{"formula": "LaInBiN", "sg": "P63mc, #186", "xc": "HSE06 hybrid DFT", "computed band gap [eV]": 0.76}